r2SCAN+D4 predicts that the (010) surface of LaS5 in Cmcm (remark: perhaps lowered by a distortion) has a γ_surf of 0.1 J m-2. DFT (PBEsol) gives TiWB2 in Amm2 a resistivity ρ at 300 K of 12 uOhm cm. r2SCAN with the coupling to phonons gives YRu2Si2 in I4/mmm a γ (r2SCAN) of 6.22 mJ/(mol K²). DFT (r2SCAN) predicts that TiSn3O8 in Cmmm has a modulus of rigidity of 103 GPa and a Young's modulus of 266 GPa. DFT (r2SCAN) predicts that CsHgIn6 in P4/mmm has a modulus of rigidity of 17 GPa and a Young's modulus of 44 GPa. DFT (r2SCAN) predicts that Cu2CdO4 in I41/a has an EPC constant λ at an n-type doping level of 0.05 electrons/atom (r2SCAN) of 0.106, a logarithmic average phonon frequency ω_log at a doping of 0.05 electrons per atom in r2SCAN of 34.2 meV, a superconducting Tc from an anisotropic r2SCAN calculation with 0.05 extra electrons/atom of 0.0 K and a Tc at 0.05 e/atom electron doping (r2SCAN) of 0.0 K. DFT (r2SCAN) predicts that the (100) surface of DyPt2Si2 in P4/nmm has a γ_surf of 1.4 J m-2. In the lab, RbBiSiS4 (monoclinic) shows a density of 4.015 g/cm³ (153 K, X-ray density). r2SCAN+rVV10 predicts that RbBiSiS4 in P21/c has a crystal density of 4.08 g/cm3, a formation energy ΔEcp relative to the most competing phases of -24 meV per atom and a cohesion energy of 3.86 eV atom⁻¹.